HSE run on BeHgS2 (space group Pna21), (100) surface, 12.8 Å film finished: conduction band minimum below the vacuum level = 3.88 eV
r²SCAN run on ScZrSnC (space group P-6m2), (11-20) surface, 5.0 Å film finished: ⟨dNN⟩ = 2.392 angstrom, z_max − z_min of the slab's atomic positions = 3.199 angstrom, shortest nearest-neighbor distance = 2.122 angstrom
SevenNet-0 (machine-learned potential) run on Ga6NP3As2 (space group Pm), Hg substituting for Ga (site 5 of 6), 1 in 12 finished: substitution energy E_sub = 0.79 eV
SevenNet-0 (machine-learned potential) run on PdAl (space group P213), Zn substituting for Al, 1 in 16 finished: substitution energy E_sub = 0.68 eV